formula, space group, system, functional, remark, result
4H-SiC (P63mc) with Ga on 1.56% of the C sites (7.6×10²⁰ cm⁻³), -, "periodic array of neutral dopants, site beside 4 Si (hexagonal), at the undoped r2SCAN lattice, site symmetry 3m, no spin-orbit coupling", LAK on r2SCAN geometries, "not checked against measurements; another form is close in energy, and other methods may prefer it", calculated mean energy of the lowest minority-spin impurity band in the gap (above the valence band edge) 0.91 eV; calculated bottom of the lowest minority-spin impurity band in the gap (above the valence band edge) 0.87 eV; calculated top of the lowest minority-spin impurity band in the gap (above the valence band edge) 0.93 eV; filling of the lowest minority-spin impurity band in the gap 100 %; share on Ga of the lowest minority-spin impurity band in the gap 30 %; share on Ga's neighbors of the lowest minority-spin impurity band in the gap 26 %
low-density non-crystalline InGaZnO4 (mass density 4.75 g/cm³), -, "O atom (bonded to 2 In and 1 Ga at 1.84 to 2.14 Å), quenched sample no. 2, free of defects", r2SCAN with semicore states, such values missed their lab check; a learned potential made the glass, quadrupole coupling C_Q of ¹⁷O 4.24 MHz
gaseous MoO2H⁺, -, "triplet, rearranged, cation of: hydridodioxomolybdenum", ωB97X-D3(BJ), -, Hirshfeld charge on the Mo atom 1.27 e; least positive Hirshfeld charge on one O atom -0.30 e; most positive Hirshfeld charge on one O atom -0.21 e; Hirshfeld charge on the H atom 0.24 e; Hirshfeld spin population on the Mo atom 1.95; lowest Hirshfeld spin population on one O atom -0.05
gaseous HfCp2F2, -, name: bis(cyclopentadienyl)difluorohafnium, ωB97X-D3(BJ), -, Hirshfeld charge on the Hf atom 0.63 e; Hirshfeld charge on each cyclopentadienyl ligand -0.01 e; Hirshfeld charge on each F atom -0.30 e
a-Si3N4 with 4.3 NH2/nm² and 4.3 NH/nm², -, "tricarbonyl(trimethylenemethane)ruthenium adsorbed on a full inhibitor layer of trichloro(propyl)silane (bound by Si(nPr)Cl3 + H* → SiC3H7Cl2* + HCl; 2.6 per nm²), less one molecule per cell,, 1.16 nm² periodic slab model", HSE06-D3(BJ)//r2SCAN+rVV10, not checked against measurements; one patch of a glass that a learned potential made; the slab has a lower form, molecular adsorption energy (negative if bound) -0.54 eV
gas-phase reaction Ti(NHtBu)(NMe2)3 → Ti(NMe2)3 + NHtBu, -, -, PBE0-D3(BJ), not checked against measurements, bond dissociation enthalpy at 298 K 343.8 kJ/mol; reaction entropy at 298 K and 1 bar 197 J/(mol K)
clean NiAl(110) with adsorbed TaF5, -, "coverage 1.08 × 10¹⁴ cm⁻², molecular state", r2SCAN+rVV10, -, shortest bond from adsorbate Ta to surface Ni 2.48 Å; shortest bond from adsorbate F to surface Al 1.80 Å; largest change in Ta-F bond length on adsorption 0.308 Å
gas-phase reaction MgCpPh → MgCp + Ph, -, -, PBE0-D3(BJ), not checked against measurements, bond dissociation enthalpy at 298 K 292.3 kJ/mol; reaction entropy at 298 K and 1 bar 145 J/(mol K)
amorphous SiO2 with 4.1 OH/nm², -, "band of the symmetric N-C stretch of CH3 bonded to N (mixed with the rock of CH3 bonded to N; one mode per cell) at the reacting site after the step O-H* + SiMe3(NMe2) → O-SiMe2(NMe2)* + CH4, slab model with a cell area of 1.5 nm²", rev-vdW-DF2, "not checked against measurements; one small patch, and a learned potential made the glass; the product may have lower forms", "infrared intensity (per cell, field normal to the surface) 1.4 km/mol"
gas-phase protolysis Ru(EtCp)(dmpd) + N2H4 → Ru(NH2NH)(dmpd) + EtCpH, -, "EtCpH: 1-ethylcyclopentadiene, dmpd: 2,4-dimethylpentadienyl", PBE0-D3(BJ)//ωB97X-D3(BJ), "the same calculation in ωB97M-V missed its lab check on activation energies; the saddle lies below the separated products; part of the path wasn't followed, so the barrier may be higher", "activation enthalpy at 298 K (from separated reactants, singlet path) 137.3 kJ/mol"
Cu(111) (clean surface), -, "ordered monolayer of the thiol C6HF5S (R-SH → RS* + ½ H2, R = pentafluorophenyl)", BEEF-vdW on rev-vdW-DF2 geometries, this kind of calculation missed its lab check; without the metal adatoms that real thiolates bind, "packing density with the lowest energy per molecule (out of 2.6, 3.04 and 3.64) 3.04 molecules/nm²"
bcc Fe, -, substitutional Co atom, RPBE, this method missed its lab check, change in formation energy at a hydrostatic volume change of -1.5% 23 meV; change in formation energy at a hydrostatic volume change of +1.5% -23 meV; change in formation energy at -2% biaxial strain in the (110) plane 36 meV; change in formation energy at +2% biaxial strain in the (110) plane -33 meV; change in formation energy at -1% strain under uniaxial stress along [100] 4 meV; change in formation energy at +1% strain under uniaxial stress along [100] -5 meV
orthorhombic CaAu, "Cmcm, no. 63", axes a < c < b, r2SCAN + Boltzmann transport with electron-phonon scattering, this method missed its lab check on Hall coefficients for a constant mean free path, ordinary weak-field Hall coefficient at 295 K (negative if electron-like) (field along a) -0.983 ×10⁻¹⁰ m³/C; ordinary weak-field Hall coefficient at 295 K (negative if electron-like) (field along b) 0.381 ×10⁻¹⁰ m³/C; ordinary weak-field Hall coefficient at 295 K (negative if electron-like) (field along c) 0.638 ×10⁻¹⁰ m³/C; ordinary weak-field Hall coefficient at 295 K (negative if electron-like) (averaged over directions) 0.012 ×10⁻¹⁰ m³/C
F–Si(100)(2×1) with one Si–F bond per dimer atom, -, "C atom (in CO; bonded to O, and to 2 Si of the surface) of reacted CO (inserted into a surface Si-Si bond), adsorbate coverage of 0.85 per nm²", r2SCAN ΔSCF on r2SCAN+rVV10 geometries, "other products may be lower; less sure, as electrons probably drifted into a level that the hole pulls down", "core-level C 1s binding energy (from the vacuum level of the adsorbate-free surface, calibrated to one measured line) 291.65 eV"
scission of surface-bound CH3N(CH)NH2 into surface-bound CH3NCH and NH2 on Rh(111), -, -, RPBE//rev-vdW-DF2, not checked against measurements, reaction energy (each species adsorbed separately) -1.35 eV
amorphous indium-gallium oxide (3:1 In:Ga), -, "O atom (bonded to 2 In and 1 Ga; 3.78 Å from the defect) at interstitial H (charge -1; as a hydroxyl; nearest metals In at 2.6 Å, In at 2.6 Å, In at 2.7 Å, Ga at 2.8 Å and Ga at 2.9 Å)", r2SCAN meta-GGA, "such values missed their lab check; a learned potential made the glass; it may ionize in a larger cell; metals trap two of the electrons, and in HSE06 such forms are almost never as stable as charge +1", quadrupole coupling C_Q of ¹⁷O 5.15 MHz; field-gradient asymmetry η 0.51
initially bare bixbyite-type In2O3(111) after O → 2 Cl exchange at 6.8 O sites per nm², -, "reaction O(surface) + Cl2(g) → 2 Cl(surface) + 1/2 O2(g), in-plane supercell area: 1.78 nm2", RPBE//r2SCAN+rVV10, "not checked against measurements; a rebuilt layer, which a real surface needn't reach", mean reaction energy (from zero up to this coverage) -0.50 eV
the gas-phase ligand exchange Ir(acac)(CO)2 + Al(C2H5)3 → Ir(C2H5)(CO)2 + Al(C2H5)2(acac), -, acac: acetylacetonate, PBE0-D3(BJ)//ωB97X-D3(BJ), not checked against measurements, reaction enthalpy at 298 K -99.6 kJ/mol
zircon (ZrSiO4), -, "migration of the H interstitial, path: the lowest for long-range travel along one line, charge +1", DFT (PBEsol), not checked against measurements, migration barrier 0.29 eV; migration volume (positive if pressure raises the barrier) 0.2 Å³; slope of the migration barrier with tensile biaxial strain in the (001) plane 6 meV/%; slope of the migration barrier with tensile strain under uniaxial stress along [100] (minimum over orientations) 2 meV/%; slope of the migration barrier with tensile strain under uniaxial stress along [100] (maximum over orientations) 3 meV/%
pair of neutral Se and Hg atoms in vacuum, -, "lowest-energy state found, zero impact parameter, as a function of c.m. collision energy", scalar-relativistic Hartree-Fock, not checked against measurements, distance of closest approach (at 1000 eV) 0.698 Å; distance of closest approach (at 3000 eV) 0.512 Å
Ge-Ge scission by H2O(l) (Ge model cluster: Ge(GeH3)2(OH)-GeH3), -, "microsolvated by 3 additional waters, in pure water, direct adduct-free channel", B3LYP-D4/C-PCM, "this method missed its lab check; rough, as its top isn't a saddle; ωB97M-V's barriers for Ge and SiGe are far above those from measured etch rates", Gibbs energy rise at 25 °C (between the two points that set ωB97M-V's barrier) 148.8 kJ/mol
interstitial O atom in the vicinity of the a-Al2O3/a-InGaZn4O7 interface, -, "depth of 5.4 Å in amorphous Al2O3 from interface 2, 1 O neighbor(s) in charge state +2, 4 Al neighbor(s) in charge state -2, EF = E_VBM of a-InGaZn4O7, referenced to molecular O2", HSE06 hybrid DFT, one site in one model; the defect moves or rebonds away from this site; not checked against measurements, formation energy (charge 0) 0.86 eV
"m-Hf0.5Zr0.5O2 (011) slab in vacuum (P21/c, 8 cation layers)", -, "Hf and Zr planes interleaved one by one, -1.5% applied biaxial strain, both faces bare", r2SCAN+rVV10, not checked against measurements, mean bond length of O bound to 2 cations (at the face with the lower vacuum level) 2.00 Å; mean Bader charge of O bound to 2 cations (at the face with the lower vacuum level) -1.25 e; mean bond length of O bound to 3 cations (at the face with the lower vacuum level) 2.11 Å; mean Bader charge of O bound to 3 cations (at the face with the lower vacuum level) -1.32 e
amorphous In-Zn oxide (In:Zn = 1:3), -, "In atom (with a share of the trapped electrons; neighbours O at 2.16, 2.19, 2.22 and 2.28 Å; nearest metal Zn at 2.77 Å; 1.89 Å from the defect) at an O vacancy (charge 0; the missing O was bonded to 2 In and 2 Zn; nearest metals Zn at 1.5 Å, In at 1.9 Å, In at 2.4 Å, Zn at 2.6 Å and Zn at 3.0 Å)", r2SCAN meta-GGA, a learned potential made the glass; it may ionize in a larger cell; includes a lasting rearrangement of the glass, gain of s electrons in the atom's sphere (relative to the same atom without the defect) 0.12